Computed values

We ran PBE0-D3(BJ)//ωB97X-D3(BJ) on the gas-phase dissociative ionization e⁻ + ZnMe(NMe2) → ZnMe + NMe2⁺ + 2 e⁻ (remark: not checked against measurements; a ground state's spin is unsure; the ion is taken intact, though it has a lower isomer) and found that its 0 K thermochemical threshold energy is 11.49 eV. We ran B2GP-PLYP-D3(BJ)//ωB97X-D3(BJ) on the dissociative attachment of a free electron to VH3 (gas phase, products VH2⁻ and H) (remark: not checked against measurements) and found that its 0 K thermochemical threshold energy is 1.46 eV. When the gas-phase dissociative electron attachment e⁻ + GeCl2(NH2)2 → GeCl(NH2)2⁻ + Cl is calculated with CCSD(T)//ωB97X-D3(BJ) (remark: not checked against measurements), the 0 K thermochemical threshold energy is 1.68 eV. We ran ωB97M-V//ωB97X-D3(BJ) on the gas-phase dissociative ionization e⁻ + AlH2(NHMe) → AlH2⁺ + NHMe + 2 e⁻ (remark: not checked against measurements) and found that its 0 K thermochemical threshold energy is 11.36 eV.